Q: What does binary-encounter-Bethe (BEB) theory on G0W0 levels//ωB97X-D3(BJ) give for gaseous [NbF5]2 (name: niobium pentafluoride dimer) (remark: not checked against measurements)?
A: The peak total electron-impact ionization cross section is 18.7 Å² and the electron energy at the peak of the ionization cross section is 119 eV.

Task: estimate the binary-encounter-Bethe (BEB) theory on Hartree-Fock orbitals with an ωB97M-V threshold result for gaseous ZnMe(SMe) (name: (methanethiolato)(methyl)zinc) (remark: this method missed its lab check).
Answer: peak total electron-impact ionization cross section 12.6 Å²

Task: estimate the binary-encounter-Bethe (BEB) theory on G0W0 levels//ωB97X-D3(BJ) result for gaseous SeOCl2 (name: dichlorooxoselenium) (remark: this method missed its lab check).
Answer: peak total electron-impact ionization cross section 11.7 Å²

Task: estimate the binary-encounter-Bethe (BEB) theory on Hartree-Fock orbitals with an ωB97M-V threshold result for gaseous ZnCl(NEt2) (name: chloro(diethylamido)zinc) (remark: this method missed its lab check).
Answer: peak total electron-impact ionization cross section 18.3 Å²

Task: estimate the binary-encounter-Bethe (BEB) theory on G0W0 levels//ωB97X-D3(BJ) result for gaseous BeO (name: beryllium monoxide) (remark: this method missed its lab check).
Answer: peak total electron-impact ionization cross section 4.53 Å²

Q: What does binary-encounter-Bethe (BEB) theory on G0W0 levels//ωB97X-D3(BJ) give for gaseous TeCl(NMe2) (name: chloro(dimethylamido)tellurium) (remark: this method missed its lab check)?
A: The peak total electron-impact ionization cross section is 17.4 Å².

Q: What does binary-encounter-Bethe (BEB) theory on Hartree-Fock orbitals with an ωB97M-V threshold give for gaseous Sc(OH)(OiPr)2 (name: hydroxodiisopropoxoscandium) (remark: not checked against measurements)?
A: The peak total electron-impact ionization cross section is 23.8 Å² and the electron energy at the peak of the ionization cross section is 82 eV.

Task: estimate the binary-encounter-Bethe (BEB) theory on Hartree-Fock orbitals with an ωB97M-V threshold result for gaseous SiI4 (name: silicon tetraiodide) (remark: this method missed its lab check).
Answer: peak total electron-impact ionization cross section 23.4 Å²

Q: What does binary-encounter-Bethe (BEB) theory on G0W0 levels//ωB97X-D3(BJ) give for gaseous RhCl(CO)3 (name: tricarbonylchlororhodium) (remark: not checked against measurements)?
A: The peak total electron-impact ionization cross section is 18.2 Å² and the electron energy at the peak of the ionization cross section is 83 eV.

Task: estimate the binary-encounter-Bethe (BEB) theory on G0W0 levels//ωB97X-D3(BJ) result for gaseous Te(CF3)2 (name: bis(trifluoromethyl)tellurium) (remark: this method missed its lab check).
Answer: peak total electron-impact ionization cross section 14.1 Å²

Q: What does binary-encounter-Bethe (BEB) theory on G0W0 levels//ωB97X-D3(BJ) give for gaseous [LiBr]2 (name: lithium bromide dimer) (remark: this method missed its lab check)?
A: The peak total electron-impact ionization cross section is 12.7 Å².

Q: What does binary-encounter-Bethe (BEB) theory on G0W0 levels//ωB97X-D3(BJ) give for gaseous MoF2Cl3 (name: trichlorodifluoromolybdenum) (remark: not checked against measurements)?
A: The peak total electron-impact ionization cross section is 16.5 Å² and the electron energy at the peak of the ionization cross section is 80 eV.

Task: estimate the binary-encounter-Bethe (BEB) theory on Hartree-Fock orbitals with an ωB97M-V threshold result for gaseous SiCl(NH2) (name: amidochlorosilicon) (remark: this method missed its lab check).
Answer: peak total electron-impact ionization cross section 8.91 Å²

Task: estimate the binary-encounter-Bethe (BEB) theory on Hartree-Fock orbitals with an ωB97M-V threshold result for gaseous Mn(iPr-amd)2 (name: bis(N,N'-diisopropylacetamidinato)manganese) (remark: not checked against measurements; its ionization threshold is unsure).
Answer: peak total electron-impact ionization cross section 51.8 Å² and electron energy at the peak of the ionization cross section 78 eV

Task: estimate the binary-encounter-Bethe (BEB) theory on Hartree-Fock orbitals with an ωB97M-V threshold result for gaseous SbMe2(SMe) (name: (methanethiolato)dimethylantimony) (remark: this method missed its lab check).
Answer: peak total electron-impact ionization cross section 17.4 Å²

Q: What does binary-encounter-Bethe (BEB) theory on G0W0 levels//ωB97X-D3(BJ) give for gaseous SiCl2(py) (name: dichloro(pyridine)silicon) (remark: this method missed its lab check)?
A: The peak total electron-impact ionization cross section is 23.8 Å².

Task: estimate the binary-encounter-Bethe (BEB) theory on G0W0 levels//ωB97X-D3(BJ) result for gaseous GeCl3(NEtMe) (name: trichloro(ethylmethylamino)germane) (remark: this method missed its lab check).
Answer: peak total electron-impact ionization cross section 24.0 Å²

Q: What does binary-encounter-Bethe (BEB) theory on Hartree-Fock orbitals with an ωB97M-V threshold give for gaseous AsI2 (name: arsenic diiodide) (remark: this method missed its lab check)?
A: The peak total electron-impact ionization cross section is 14.4 Å².

Task: estimate the binary-encounter-Bethe (BEB) theory on G0W0 levels//ωB97X-D3(BJ) result for gaseous Ti(SiMe3)(OMe)3 (name: trimethoxo(trimethylsilyl)titanium) (remark: not checked against measurements).
Answer: peak total electron-impact ionization cross section 32.8 Å² and electron energy at the peak of the ionization cross section 74 eV

Task: estimate the binary-encounter-Bethe (BEB) theory on Hartree-Fock orbitals with an ωB97M-V threshold result for gaseous SiMe3 (name: trimethylsilyl radical) (remark: this method missed its lab check).
Answer: peak total electron-impact ionization cross section 12.5 Å²

Q: What does binary-encounter-Bethe (BEB) theory on G0W0 levels//ωB97X-D3(BJ) give for gaseous Mo(CO)4(py) (name: tetracarbonyl(pyridine)molybdenum) (remark: not checked against measurements)?
A: The peak total electron-impact ionization cross section is 32.4 Å² and the electron energy at the peak of the ionization cross section is 80 eV.

Q: What does binary-encounter-Bethe (BEB) theory on Hartree-Fock orbitals with an ωB97M-V threshold give for gaseous P(OH)2 (name: dihydroxophosphorus) (remark: this method missed its lab check)?
A: The peak total electron-impact ionization cross section is 6.69 Å².

Task: estimate the binary-encounter-Bethe (BEB) theory on G0W0 levels//ωB97X-D3(BJ) result for gaseous Sb(SiMe3) (name: (trimethylsilyl)antimony) (remark: this method missed its lab check).
Answer: peak total electron-impact ionization cross section 18.8 Å²

Q: What does binary-encounter-Bethe (BEB) theory on Hartree-Fock orbitals with an ωB97M-V threshold give for gaseous SnHEt3 (name: triethylhydridotin) (remark: this method missed its lab check)?
A: The peak total electron-impact ionization cross section is 21.4 Å².